{"formula": "monoclinic hafnium(IV) oxide", "case": "ruthenium interstitial (Ru_i), charge +2, spin 1, about Ci symmetry, nucleus: Hf with 7 O at 2.04 to 2.21 Å, 2.97 Å from the atom with the most spin, mean of 2 alike", "xc": "PBEsol on HSE06 geometries", "remark": "the ground state is unsure", "Voronoi spin population of the atom [electrons]": 0.000}
{"formula": "4H-carborundum", "sg": "P6_3mc", "case": "vacancy-hydrogen pair (v_Si–H_i), 4H polytype, charge -2, spin 1/2, on the quasi-cubic site of Si, about C1 symmetry, nucleus: C with 4 Si at 1.87 to 1.90 Å, 2.91 Å from the atom with the most spin", "xc": "r2SCAN on HSE06 geometries", "Voronoi spin population of the atom [electrons]": 0.040}
{"formula": "diamond cubic elemental silicon", "case": "germanium-silicon pair (Ge_Si–Si_i), charge +1, spin 1/2, about Cs symmetry, nucleus: Si with 5 Si at 2.35 to 2.47 Å, 2.41 Å from the atom with the most spin, mean of 2 alike", "xc": "PBEsol on HSE06 geometries", "remark": "this charge is never the stable one", "Voronoi spin population of the atom [electrons]": 0.037}